Calculations on substitutional As on the Bi site in Bi2OS2 (#72) (1-in-12 replacement) with DFT-r2SCAN yield a ΔE_sub of 0.45 eV.

With r²SCAN+SOC, we obtain for substitutional Si on the Sb site (site 3 of 4) in In3Al2AsSb4 (#5) (1-in-12 replacement) (remark: doubtful: it includes the strain energy of another functional's geometry) a ΔE_sub of 1.31 eV.

Calculations on Au substituting for Ta (site 1 of 3) in Ta5Si3 (Fmmm) (1 in 20) with DFT-HSE06 yield a ΔE_sub of 2.78 eV.

Calculations on substitutional Rb on the K site (site 2 of 2) in K2CaHfSe4 (#10) (1-in-8 replacement) with vdW-DF2 (remark: doubtful: it includes the strain energy of another functional's geometry) yield a ΔE_sub of 0.26 eV.